First-principles data

Formula & Symmetry & System & Method & Density of states within about 0.4 eV of the Fermi level [states/eV per atom] \\
\hline
La$_6$IrP$_2$Se$_3$ & P$\bar{1}$ & neutral interstitial lanthanum, cell size N$_{atoms}$ = 36 & r2SCAN+SOC & 0.498 \\